DFT results

We ran DFT-LDA on Na₃Ir₃SeS₅ [Cm, No. 8] (remark: doubtful: it includes the strain energy of another functional's geometry) and found that its energy of mixing ΔE_mix (reference states: NaIrS₂ and NaIrSe₂, both in space group R3̄m) is 5.705 meV per atom.